DFT results

At the PBE level, cubic SrSnO<sub>3</sub> (Pm-3m) shows a density of 6.124 g/cm³, a mean distance to the nearest neighbour of 2.220 Å, a lattice constant a of 4.101 Å and a mean distance from the Sn site to its 6 nearest neighbours of 2.050 Å. Experimentally, SrSnO3 (orthorhombic, Pnma) has a density of 6.56 g/cm³ (powder, X-ray density).